| Formula | System | Functional | Remark | Segregation energy from the same defect in bulk MoSi2 (negative if bound) [eV] |
|---|---|---|---|---|
| diffusion of the Si self-interstitial along the (114)[1-10] symmetric tilt grain boundary in C11b MoSi2 | - | RPBE | not checked against measurements | -3.58 |
| diffusion of the Mo self-interstitial along the coincidence interface of tetragonal MoSi2(110) with two sheets of graphene | cell matching 4:13, misorientation 13.9°, strain on graphene 2.1%/1.8% | RPBE+D4 | the same calculation in r2SCAN missed its lab check; an idealized interface; its dispersion energy is unsure | -6.84 |